DFT results

PbZrO₃(001) (Pbam) covered by TiN(100) (Fm3̄m) | r²SCAN+rVV10 (remark: this method failed a lab check: work of separation) | work of separation: 2.45 J m⁻²